Calculated properties

SevenNet-l3i5 (machine-learned potential) run on monoclinic BaCaAl₇Ga (No. 3) finished: volume = 22.5 A^3/atom
DFT-PBE run on orthorhombic Sr₂InPS₆ (No. 25) finished: DOS within ~0.2 eV of EF = 0.020 states/eV per atom
DFT-PBE run on rhombohedral Pb₄HfO₆ (No. 167) finished: volume = 17.0 A^3/atom
GFN1-xTB (tight binding) run on orthorhombic GaAl₂As₃ (No. 44) finished: volume = 22.4 A^3/atom